Simulation summary

Calculations on the transition state of the gas-phase addition MoO2Cl2 + SiH4 → MoH(O)(SiH3O)Cl2 (singlet path) with ωB97X-D3(BJ) yield a breaking Si–H bond length of 1.71 angstrom, a Mayer bond order of the breaking Si–H bond of 0.40, a length of the developing molybdenum–hydrogen bond of 1.80 angstrom, a forming-bond Mo-H Mayer BO of 0.52, a length of the developing silicon–oxygen bond of 1.93 angstrom and a forming-bond Si-O Mayer BO of 0.57.

With HISS, we obtain for a Co(i) center in monoclinic hafnia (net spin 1 μB at charge 0 and 0 μB at charge -1) (remark: this method missed its lab check) a (0/−) thermodynamic transition level above the valence band edge of 6.03 eV and a (0/−) thermodynamic transition level below the conduction band edge of 0.54 eV.

Calculations on the surface reaction SiH3N(C(CH3)(NCH3))(CH3)(ads) → SiH2N(C(CH3)(NCH3))(CH3)(ads) + H(ads) on Ru(0001) with harmonic transition-state theory on r²SCAN+rVV10//rev-vdW-DF2 (remark: the same calculation in rev-vdW-DF2 missed its lab check on barriers; it probably has a faster way to split; no saddle, as the path falls straight to the products; a reactant or product has no intact minimum) yield a log10 of the reverse rate constant in s⁻¹ at 300 °C, per site at unit coverages of 6.0.

With r²SCAN on r²SCAN+rVV10 geometries, we obtain for a C atom (bonded to H and 2 C) of gaseous N,N'-dimethyl-2,4-pentanediimine (enamine) (Hnacnac) (isolated molecule) a net Bader charge of the carbon atom in the ground state of 0.07 e and a Bader atomic charge q(C) in the core-hole final state, hole charge counted of -1.27 e.

Calculations on the gas-phase reaction Hf(NMe2)2(OH)2 → Hf(NMe2)(OH)2 + NMe2 with ωB97M(2)//PBE0-D3(BJ) (remark: not checked against measurements) yield a bond dissociation enthalpy, ΔH_298 of 379.5 kJ mol⁻¹.

Calculations on the reaction InCl(NH2)(g) + e⁻ → InCl(g) + NH2⁺(g) + 2e⁻ with ωB97M-V//ωB97X-D3(BJ) (remark: not checked against measurements) yield a thermodynamic threshold (T = 0 K) of 12.04 eV.

With optB88-vdW//rev-vdW-DF2, we obtain for Rh(cod)Cp adsorbed on Rh(211) (cod: 1,5-cyclooctadiene) (remark: the same calculation in rev-vdW-DF2 missed its lab check) a formation energy (against Rh(cod)Cp(g)) of -3.07 eV and a formation energy, ΔE_form, using solid Rh, CH4 gas and H2 gas as references of 10.86 eV.

Calculations on a P atom (bonded to 4 In at 2.55 to 2.56 Å; 2.3 Å into the InP from the interface) in a stack of fully strained In0.5Ga0.5As on (001) InP with PBEsol ΔSCF on HSE06 geometries (remark: atoms' shifts narrowly missed their lab check; one small model of the interface; the alloy is an ordered stand-in) yield a P 2p binding energy shift relative to the average inside the InP layer of -0.01 eV, a P 2p BE shift due to initial-state effects, relative to the average BE inside the InP of 0.01 eV and a final-state screening component of the P 2p XPS shift from the mean line in the bulk-like region of the InP of -0.02 eV.

Calculations on one triplet O2 molecule in densified amorphous SiO2 (at one cell's bottleneck, in a ring of 10 Si and 10 O atoms, centred 1.98 Å from the nearest atom of the undisturbed glass, closest contact O to O 2.37 Å) with transition-state theory on r²SCAN+rVV10 (remark: not checked against measurements; the glass is a bond-switching model; the search can miss sites where the gas takes an electron or reacts; uncertain by an order of magnitude or more; a real film may be far more permeable) yield a log₁₀[P/(mol m⁻¹ s⁻¹ Pa⁻¹)] (that cell, dilute gas, 25 °C) of -43.0, a log₁₀[P/(mol m⁻¹ s⁻¹ Pa⁻¹)] (that cell, dilute gas, 200 °C) of -32.8, a log₁₀[P/(mol m⁻¹ s⁻¹ Pa⁻¹)] (that cell, dilute gas, 400 °C) of -27.6 and a log₁₀[P/(mol m⁻¹ s⁻¹ Pa⁻¹)] (that cell, dilute gas, 900 °C) of -22.3.

Calculations on a C atom (in C9H10O2Ru; bonded to 3 H and C) of reacted RuCpEt(CO)2 (inserted into a surface Si-N bond) on a-Si3N4 with 4.3 NH2/nm² and 4.3 NH/nm² (coverage 0.86 per nm²) with PBEsol ΔSCF on r²SCAN+rVV10 geometries (remark: its lab check passed, but had no case like this; one small patch, and a learned potential made the glass; the surface is metastable, as it has a lower form; other products may be lower) yield a C 1s BE (vs. E_vac of the adsorbate-free surface, one-point calibration to experiment) of 288.32 eV.

With DFT-HSE06, we obtain for a Re(Sc) center in ordered Sc0.125Al0.875N in Cm (an ordered alloy) a shortest Re–N separation, defect charge +4 of 1.81 angstrom, a Re dopant offset from the lattice site at q = +4 of 0.03 angstrom, a shortest Re–N separation, defect charge +3 of 1.84 angstrom, a Re dopant offset from the lattice site at q = +3 of 0.02 angstrom, a shortest Re–N separation, defect charge +2 of 1.90 angstrom and a Re dopant offset from the lattice site at q = +2 of 0.06 angstrom.

With RPBE//rev-vdW-DF2, we obtain for the reaction Ni(iPr-dad)2(g) + 1/3 Si3H8(g) → NiSi(s) + 10/3 CH3CHCH2(g) + 2 CH3CN(g) + 2 HCN(g) + 10/3 H2(g) (iPr-dad: 1,4-diisopropyl-1,4-diazabutadiene) (remark: this method missed its lab check, putting depositions too far uphill) a ΔE_rxn (electronic) of 3.00 eV, a free energy of reaction, ΔGr, at 200 °C and a partial pressure of 1 bar for each gas of -5.19 eV, a free energy of reaction, ΔGr, at 300 °C and a partial pressure of 1 bar for each gas of -6.67 eV and a free energy of reaction, ΔGr, at 400 °C and a partial pressure of 1 bar for each gas of -8.15 eV.